Simulation summary

r2SCAN+rVV10 predicts that the (230) surface of Cu2CdSiSe3S (Pmn21) (remark: perhaps lowered by a distortion) has an E_surf of 0.45 J m-2.
DFT-r2SCAN gives the (010) surface of Ag16Cd7SnSi8S32 (#8) (remark: perhaps lowered by a distortion) an E_surf of 0.44 J m-2.
DFT-r2SCAN predicts that Sc9Al3O2 (#164) has a shear elastic modulus of 58 GPa and an E-modulus of 143 GPa.
DFT-HSE06 predicts that Tb2SnTe (#166) (remark: 4f levels left out) has a calculated band-gap energy of 0.00 eV.